## ScCo4Al8 (Immm), Pb_{Al} defect (next to 5 Al, 4 Co and 1 Sc), 1 in 16
r2SCAN+SOC results
remark: doubtful: it includes the strain energy of another functional's geometry
substitution energy: 2.03 eV

## In2GaAl3As6 (P1), Si_{Ga} defect, 1 in 4
HSE06 results
remark: doubtful
substitution energy: 1.98 eV

## Cu2HgSnSeTe3 (Cm), S_{Se} defect, 1 in 4
PBEsol results
substitution energy: -0.08 eV

## Rb3AuBr2 (I4/mmm), Ba_{Rb} defect (next to 4 Au and 2 Br), 1 in 15
HSE06 results
remark: doubtful: it includes the strain energy of another functional's geometry
substitution energy: -0.26 eV